Simulation summary

Q: What does HISS give for substitutional Ge on the Si site (Ge<sub>Si</sub>) in Ti<sub>3</sub>SiN<sub>2</sub> (space group P6<sub>3</sub>/mmc, No. 194) (1 in 8)?
A: The density of states within about 0.4 eV of the Fermi level is 0.272 states/eV per atom.

Task: estimate the GGA-PBEsol result for FeAg<sub>5</sub>PdCu<sub>2</sub> (space group Fmm2, No. 42).
Answer: density of states within about 0.4 eV of the Fermi level 0.629 states/eV per atom, spin polarisation near the Fermi level -57.77 %, largest spin moment on one atom 3.000 μB and energy of mixing from FePd6Cu2 and FeAg6Cu2 in the Fmmm structure -19.97 meV/atom

Q: What does HSE give for YSc2InC (space group P4/mmm)?
A: The density of states within about 0.4 eV of the Fermi level is 0.146 states/eV per atom, the shear modulus (Hill average) is 83.66 GPa, the Young's modulus (Hill average) is 195.1 GPa, the elastic constant C11 is 208.0 GPa, the elastic constant C12 is 54.67 GPa and the elastic constant C13 is 32.78 GPa.

Q: What does r²SCAN give for neutral Sb on the Te site (Sb<sub>Te</sub>) (3-fold site) in BiSb<sub>2</sub>Te<sub>4</sub> (space group R-3m, No. 166) (28-atom cell) (remark: doubtful)?
A: The density of states within about 0.4 eV of the Fermi level is 0.390 states/eV per atom.

Task: estimate the HSE result for HfCrAl<sub>6</sub> (space group P4/mmm, No. 123).
Answer: density of states within about 0.4 eV of the Fermi level 0.246 states/eV per atom, spin polarisation near the Fermi level -30.04 % and largest spin moment on one atom 3.355 μB

Task: estimate the GGA-PBEsol result for Ca3CuIn3Si2 (space group P31m).
Answer: density of states within about 0.4 eV of the Fermi level 0.277 states/eV per atom

Task: estimate the r²SCAN result for substitutional Br on the Se site (Br<sub>Se</sub>) in Y<sub>6</sub>P<sub>3</sub>TeSe<sub>2</sub> (space group P-1, No. 2) (1 in 6).
Answer: density of states within about 0.4 eV of the Fermi level 0.336 states/eV per atom

Q: What does r²SCAN+rVV10 give for Pd14SnSb (space group P4/mmm)?
A: The density of states within about 0.4 eV of the Fermi level is 0.964 states/eV per atom.